Simulation summary

W at the Σ17 (410)[001] symmetric tilt grain boundary in fcc Cu, 1.26 solute atoms per nm² / RPBE (remark: the same calculation in r2SCAN missed its lab check) / segregation energy from its most stable site in bulk Cu (negative if bound) (most stable site): -0.39 eV